DFT results

r2SCAN meta-GGA gives Fe3Pt2 [I4/mmm] an average formation energy E_f for a vacancy set of 1.44 eV.